According to HSE06, a VB(001) slab (Pnma) (6.4 Å thick) has a workfunction of 4.45 eV.
At the PET-OMat-S (machine-learned potential) level, Ru<sub>2</sub>Ge (Pnma) shows a heat of formation of -0.07 eV/atom.
According to r2SCAN, the V<sub>Zn</sub><sup>×</sup> defect (next to 4 Ir and 8 Zn) in Ir<sub>2</sub>CuZn<sub>5</sub> (I4/mmm) (supercell size: 32 atoms) has an electronic density of states near the Fermi level (within about 0.4 eV) of 0.320 states/eV per atom.
According to r2SCAN, a TaRh<sub>6</sub>Pt<sub>5</sub>(010) slab (Cmmm) (17.4 Å thick) has a surface formation energy of 2.18 J/m2.
According to MS1, a SnSe<sub>3</sub>(100) slab (P2<sub>1</sub>/m) (16.8 Å thick) has a surface formation energy of 0.13 J/m2.
At the HSE06 level, Mg2SnO4 (Pbam) shows a heat of formation of -2.29 eV/atom.
According to r2SCAN, BaSc<sub>2</sub>Pt<sub>2</sub> (I4/mmm) has an a of 4.542 angstrom and a lattice constant c of 11.84 angstrom.
At the LDA level, the V<sub>Mg</sub><sup>×</sup> defect in MgCd<sub>2</sub>ZnO<sub>4</sub> (P1) (pure-element reservoirs, 32-atom supercell) (remark: doubtful: it includes the strain energy of another functional's geometry) shows an E<sub>form</sub> of 9.08 eV.